PET-OMat-S (machine-learned potential) run on gallium germanium telluride (GaGeTe), neutral gallium vacancy in a sheet, 24-atom supercell, referenced to the pure elements finished: formation energy = 1.86 eV
MACE-MPA-0 (machine-learned potential) run on monoclinic Mo₂NbZr₃N₆ (space group Cm) finished: volume = 11.6 Å³/atom
GGA-PBEsol run on (110)-oriented B1 erbium arsenide surface, 4.0 Å thick layer (remark: not the ground state) finished: largest spin moment on one atom = 2.626 μB
PBE+D3 run on CuPt-type Ga₀.₅In₀.₅As, neutral interstitial indium, 28-atom supercell, referenced to the pure elements (remark: doubtful: it includes the strain energy of another functional's geometry) finished: formation energy = 2.98 eV
PET-OMat-S+D3(BJ) (machine-learned potential) run on trigonal ordered In₀.₅Ga₀.₅Se₀.₇₅Te₀.₂₅ (space group P3m1), silicon atom occupying a gallium lattice site (next to 1 In and 3 Se), substitution level 1/8 finished: substitution energy = 1.33 eV
PET-OMAD-S (machine-learned potential) run on rhombohedral ordered Ga₀.₅Al₀.₅P (space group R3m) finished: volume = 20.3 Å³/atom
GGA-PBEsol run on trigonal Pb₆SeTe₅ (space group P3̄m1), antimony atom occupying a lead lattice site (site 3 of 3), substitution level 1/18 (remark: doubtful) finished: net spin moment of the cell = 0.264 μB, largest spin moment on one atom = 0.019 μB
LDA run on NbWSe4 (space group C2/m), sheet, 1 layer (remark: doubtful: it includes the strain energy of another functional's geometry) finished: formation energy = -0.63 eV/atom
GGA-PBEsol run on Heusler AlMn₂V, gallium atom occupying an aluminum lattice site, substitution level 1/8 (remark: doubtful) finished: lattice constant a = 5.741 Å, mean distance from the doped site to its 8 nearest neighbours = 2.491 Å, change in volume per atom = -0.089 %
PET-MAD-S 1.6 (machine-learned potential) run on rhombohedral indium(III) telluride (In₂Te₃) (space group R3̄m), arsenic atom occupying a tellurium lattice site (6-fold site), substitution level 1/21 (remark: doubtful: it includes the strain energy of another functional's geometry) finished: substitution energy = 1.17 eV
PET-OMat-S (machine-learned potential) run on (112̄0)-oriented rhombohedral B₂AsSb surface (space group R3m), 3.5 Å thick layer finished: surface energy = 0.91 J/m2
GGA-PBEsol run on VHfGe, (001)-oriented film, about 7 Å thick, orientation given in the ordered crystal's axes, with arsenic in place of the outermost germanium finished: density of states within about 0.2 eV of the Fermi level = 0.601 states/eV per atom
GGA-PBE run on (0001)-oriented trigonal Ru₂Rh surface (space group P3̄m1), 13.2 Å thick layer finished: surface energy = 2.84 J/m2
GGA-PBEsol run on (112̄0)-oriented rhombohedral ordered MnS₀.₅Te₀.₅ surface (space group R3m), 8.3 Å thick layer (remark: doubtful) finished: density of states within about 0.2 eV of the Fermi level = 0.308 states/eV per atom, spin polarisation near the Fermi level = -20.42 %
PET-OMat-S (machine-learned potential) run on SiC (space group C2/m), (100) surface, 14.9 Å film finished: surface energy = 1.41 J/m2; vs measured: SiC (phase not stated): mean surface energy 2.8 J/m² (ceramic)
GGA-PBEsol run on hexagonal VNb₄S₈ (space group P6₃/mmc), neutral niobium vacancy (site 2 of 2), 26-atom supercell, referenced to the pure elements finished: formation energy = 5.42 eV
CHGNet 0.3.0 (machine-learned potential) run on (100)-oriented monoclinic Ti₂BC surface (space group P2₁/m), 8.7 Å thick layer finished: surface energy = 1.45 J/m2
GGA-PBEsol run on (110)-oriented fcc copper surface, 5.0 Å thick layer finished: work function = 4.56 eV; vs measured: work function 4.7 eV (fcc, (110) face)
LDA run on (001)-oriented B20 manganese monosilicide surface (space group P2₁3), 6.8 Å thick layer finished: net magnetic moment = 0.91 μB/atom
optB88-vdW run on orthorhombic ordered NiGe₀.₅Si₀.₅ (space group Pmn2₁) finished: density of states within about 0.2 eV of the Fermi level = 0.286 states/eV per atom
GFN1-xTB (tight binding) run on monoclinic ordered NbWS₁.₅Se₂Te₀.₅ (space group Cm) finished: density of states within about 0.4 eV of the Fermi level = 0.638 states/eV per atom
PBE+D3(BJ) run on monoclinic ordered BiSbSe₁.₅Te₀.₂₅S₁.₂₅ (space group Pm) finished: density = 6.508 g/cm³, mean distance to the nearest neighbour = 2.791 Å, lattice constant a = 6.996 Å, lattice constant b = 4.040 Å, lattice constant c = 18.97 Å, β of the conventional cell = 97.16 °
SevenNet-l3i5 (machine-learned potential) run on trigonal K₆SO₅ (space group P31m) finished: formation energy = -1.05 eV/atom
GGA-PBEsol run on GeSi2C2Sn (space group P3m1), neutral Ge-on-Si antisite (next to 4 C), 24-atom cell, from the pure elements finished: formation energy = 0.68 eV